Simulation summary

r2SCAN+rVV10 run on amorphous Si3N4, surface groups: 4.3 NH2/nm² + 4.3 NH/nm², full inhibitor layer of CF3C2H4SH (bound by CF3C2H4SH + NH2* → C3H4SF3* + NH3), surface cell area 1.16 nm², 3.4 molecules nm⁻² (remark: one patch of a glass that a learned potential made; the slab has a lower form; this layer may not form) finished: maximum pinhole diameter after loss of the most weakly bound molecule = 4.4 Å, fractional surface coverage by the molecules' van der Waals spheres = 0.90, D_max of the openings in the layer = 1.9 Å, mean z_top of the molecules above the surface = 4.1 Å
PBEsol + Boltzmann transport with a constant relaxation time run on YRuSi (Pnma), structure optimized with r2SCAN, axes chosen so that c > a > b (remark: the same calculation in r2SCAN missed its lab check on Hall coefficients for a constant mean free path; so anisotropic that a polycrystal's value can lie far from the mean) finished: ordinary Hall coefficient R0 at 295 K in a weak field parallel to a (negative for electron-like carriers) = 1.07 ×10⁻¹⁰ m³/C, ordinary Hall effect (OHE) coefficient in a weak b-axis magnetic field at 295 K (negative for electrons) = 6.70 ×10⁻¹⁰ m³/C, ordinary weak-field Hall coefficient at 295 K with the field along the c axis (negative for electron-like carriers) = 3.60 ×10⁻¹⁰ m³/C, orientationally averaged weak-field ordinary Hall coefficient at 295 K = 3.79 ×10⁻¹⁰ m³/C